DFT results

| compound | symmetry | system | theory | remark | result |
|---|---|---|---|---|---|
| perovskite ZnGeO3 | Pnma | palladium replacing zinc, 1/8 substitution | r²SCAN | - | total magnetic moment per cell 2 μ_B; maximum site-projected spin moment 1.309 μ_B |
| CrAsSe | P2_13 | (001) surface, 12.1 Å thick film | HSE | - | total magnetic moment per atom 1.00 Bohr magnetons per atom |
| Si2C | I-4m2 | - | GFN1-xTB (tight binding) | - | electronic DOS in a window of about ±0.4 eV centered on the Fermi energy 0.083 states/eV per atom |
| Mg2Sc2Pt3 | R-3m | (10-11) surface, 11.6 Å film | LDA | - | electronic DOS in a window of about ±0.2 eV centered on the Fermi energy 0.501 states/eV per atom |
| MgCuP | P6_3mc | (11-20) surface, 3.9 Å thick film | HSE12s | doubtful: it includes the strain energy of another functional's geometry | surface energy per unit area 1.00 J m-2 |
| La5Ru3Al2 | I213 | Ir substituting for Ru, 1 in 12 | PET-OMat-S (machine-learned potential) | - | substitution energy E_sub -1.02 eV |
| Ti4Ni3Ag5Al4 | P-43m | - | EAM (force field) | - | volume per atom 16.7 Å³ per atom |
| YTlSeTe | P-6m2 | (11-20) surface, 8.4 Å film | HSEsol | - | calculated E_gap 2.17 eV |
| Zr2Cu2GeSiSb2 | P-4m2 | - | LDA | - | electronic DOS in a window of about ±0.4 eV centered on the Fermi energy 0.258 states/eV per atom |
| Pd3AuSb8 | R-3 | - | r²SCAN+SOC | doubtful: it includes the strain energy of another functional's geometry | enthalpy of formation -0.28 eV per atom |
| Ca2MnI6 | P-31m | two-dimensional crystal, 1-layer | HSEsol | - | ionization energy 7.06 eV |
| TiAlV2C4 | C2/m | - | MACE-MPA-0 (machine-learned potential) | - | volume per atom 9.4 Å³ per atom |
| PtSnTe | Pca2_1 | (100) surface, 13.0 Å thick film | BEEF-vdW | - | work function Φ 4.79 eV |
| Ca2MgNi2 | Immm | (100) surface, 12.4 Å thick film | HSE | - | calculated E_gap 0.00 eV |
| SnAu2F8 | - | sheet | HSE12s | - | calculated maximum gap around the Fermi energy 3.528 eV; calculated HOMO-LUMO energy gap ΔE_HL 3.528 eV |
| Hf2Ta2NbC5 | I4/mmm | - | HSE | - | calculated E_gap 0.00 eV |